First-principles data

| compound | symmetry | system | theory | remark | result |
|---|---|---|---|---|---|
| In2PBr | Pmn21 | - | revPBE+D3(BJ) | - | volume 26.8 Å^3/atom |
| ZrSeTe | - | sheet, bilayer, 0° twist, Se atop Zr | PBE+D3(BJ) | doubtful | workfunction 4.91 eV |
| TiSe2 (titanium(IV) selenide) | - | sheet | LDA | - | density of states within about 0.2 eV of the Fermi energy 0.317 states/eV per atom |
| hexagonal AuTi | P-6m2 | periodic 3/3 multilayer | LDA | - | density of states within about 0.4 eV of the Fermi energy 0.893 states/eV per atom |
| SnCdSeS | R3m | 1 + 1 superlattice | PET-OMat-S (machine-learned potential) | - | E_f -0.45 eV atom⁻¹ |
| tetragonal ordered AlP0.5As0.25Sb0.25 | I-4 | - | PBEsol | - | ρ 3.305 g/cm^3; average nearest-neighbor distance ⟨dNN⟩ 2.421 Å; unit-cell parameter a 5.699 Å; length of lattice vector c 11.34 Å; mean Al–neighbor distance (4 nearest neighbors) 2.468 Å |
| orthorhombic ordered LiCl0.5Br0.5 | Pmc2_1 | - | PBE+D3 | doubtful: it includes the strain energy of another functional's geometry | E_f -2.15 eV atom⁻¹ |
| monoclinic MgSnGe2N4 | Cm | - | r2SCAN | - | hole conductivity effective mass (directional harmonic mean) 0.863 mₑ |
| Ti2MoWSe8 | P-6m2 | 1 + 1 superlattice | r2SCAN+D3(BJ) | - | ρ 6.567 g/cm^3; average nearest-neighbor distance ⟨dNN⟩ 2.542 Å; unit-cell parameter a 3.383 Å; length of lattice vector c 25.69 Å; mean Mo–neighbor distance (6 nearest neighbors) 2.544 Å; mean W–neighbor distance (6 nearest neighbors) 2.547 Å |
| cubic CoRhMn2 | Fm-3m | - | PBEsol | - | density of states within about 0.4 eV of the Fermi energy 0.752 states/eV per atom; electron spin polarization in an energy window around EF 69.38 %; largest on-site spin moment 3.060 μ_B |
| orthorhombic AlVScAs | Pmn2_1 | - | PET-OMAD-S (machine-learned potential) | - | volume 16.3 Å^3/atom |
| Cr2Se2Te | - | sheet, two monolayers stacked with a 180° twist, tellurium above chromium | r2SCAN+rVV10 | - | largest on-site spin moment 3.255 μ_B |
| Zn2GeS4 | I-42m | - | LDA | - | volume 19.8 Å^3/atom |
| monoclinic PtPdSi2 | P2_1/m | periodic 1/1 multilayer | MACE-MPA-0 (machine-learned potential) | - | E_f -0.63 eV atom⁻¹ |
| monoclinic ordered Hf0.5Ti0.5Ta0.5Nb0.5N2 | P2 | periodic 2/2 multilayer | PBE | - | volume 10.7 Å^3/atom |
| monoclinic Zn2Hg2Cd2Se3S3 | Pc | periodic 2/2 multilayer | PBEsol | - | theoretical energy gap 0.18 eV |
| trigonal ordered CsVI1.5Br1.5 | P-3m1 | periodic 2/2 multilayer | RPBE | not the ground state; doubtful | hole conductivity effective mass (directional harmonic mean) 3.415 mₑ |
| ordered InSe0.5S0.5 | - | sheet, bilayer, 0° twist, Se atop S | LDA | doubtful | E_vac − E_CBM 5.17 eV |
| monoclinic ordered BeBr1.5Cl0.5 | Cm | - | r2SCAN+D3(BJ) | - | unit-cell parameter a 11.64 Å; unit cell dimension b 5.441 Å; length of lattice vector c 5.439 Å; ρ 3.193 g/cm^3; average nearest-neighbor distance ⟨dNN⟩ 2.107 Å; ∠(a, c) of the conventional cell 117.7 degrees |
| orthorhombic PdPtGe2 | Pmn2_1 | - | SevenNet-l3i5 (machine-learned potential) | - | isotropic shear modulus μ (Hill approximation) 24.76 GPa; Hill-averaged Young's modulus 69.53 GPa; highest Gamma-point phonon wavenumber of the calculated cell 210.5 cm^-1 |
| trigonal FeMnPb4Se4Te2 | P3m1 | periodic 1/1 multilayer | PET-OMat-S (machine-learned potential) | - | elastic stiffness c44 28.63 GPa |
| WO2 (tungsten(IV) oxide) | - | sheet | PBE0@PBE | - | theoretical energy gap 2.91 eV |
| monoclinic ordered ZnTe0.25Se0.25S0.5 | Pm | periodic 2/2 multilayer | SevenNet-l3i5 (machine-learned potential) | - | volume 23.4 Å^3/atom |
| trigonal ordered InAl0.5Ga0.5O3 | P-3m1 | periodic 2/2 multilayer | PBEsol | - | conduction-band effective mass 0.26 mₑ |